With HSE06 hybrid DFT, we obtain for monoclinic Cd2Be2TeSe3 [No. 5] a calculated least direct gap of 2.47 eV.
Calculations on SnTa4O11 [P2/c] with r2SCAN meta-GGA yield a calculated least direct gap of 2.58 eV.
Calculations on tetragonal MnGeO4 [No. 84] with HSE06 hybrid DFT yield a calculated least direct gap of 3.45 eV.
With HSE06 hybrid DFT, we obtain for LaCoO3 [Pnma] a calculated least direct gap of 2.65 eV, a density of 7.49 g/cm³ and an energy above competing phases of 23 meV/atom. Experimentally, LaCoO3 (perovskite, R-3c) has a band gap of 0.5 eV (low-spin state, t2g to eg gap) and a density of 7.3 g/cm³ (from unit-cell volume).
With HSE06 hybrid DFT, we obtain for trigonal SnSbSe2I [No. 150] a calculated least direct gap of 1.13 eV.
With HSE06 hybrid DFT, we obtain for monoclinic Y4NiO7 [No. 12] a calculated least direct gap of 3.13 eV and a calculated band gap with spin-orbit coupling of 2.97 eV.
With r2SCAN+rVV10, we obtain for monoclinic RbLiSi10O21 [No. 13] a calculated least direct gap of 5.43 eV.
With HSE06 hybrid DFT, we obtain for monoclinic KRhP2O7 [No. 14] a calculated least direct gap of 3.74 eV.
With r2SCAN+rVV10, we obtain for tetragonal SrPbMo2O8 [No. 82] a calculated least direct gap of 3.55 eV.
Calculations on CdSiN2 [Pna21] with HSE06 hybrid DFT yield a calculated least direct gap of 3.38 eV, a calculated band gap with spin-orbit coupling of 2.85 eV, a density of 5.93 g/cm³ and an energy above competing phases of 82 meV/atom.
Calculations on monoclinic K2BiInS4 [No. 13] with HSE06 hybrid DFT yield a calculated least direct gap of 3.03 eV and a calculated band gap with spin-orbit coupling of 2.15 eV.
Calculations on hexagonal ZrCl2 [No. 194] with HSE06+D3 yield a calculated least direct gap of 2.11 eV, a calculated band gap with spin-orbit coupling of 1.31 eV, a density of 4.40 g/cm³ and an energy above competing phases of -110 meV/atom.
Calculations on SrCuBeGaSe4 [P31] with HSE06 hybrid DFT yield a calculated least direct gap of 2.70 eV.
Calculations on tetragonal Mg3BN3 [No. 123] with HSE06 hybrid DFT yield a calculated least direct gap of 1.50 eV.
Calculations on orthorhombic Ba2PdO3 [No. 71] with HSE06 hybrid DFT yield a calculated least direct gap of 2.18 eV, a calculated band gap with spin-orbit coupling of 1.72 eV, a density of 6.83 g/cm³ and an energy above competing phases of -40 meV/atom.
Calculations on SrTa2O6 [Aea2] with HSE06 hybrid DFT yield a calculated least direct gap of 6.02 eV, a density of 7.48 g/cm³ and an energy above competing phases of 44 meV/atom. In the lab, SrTa2O6 (orthorhombic, Pnma) shows a band gap of 4.4 eV.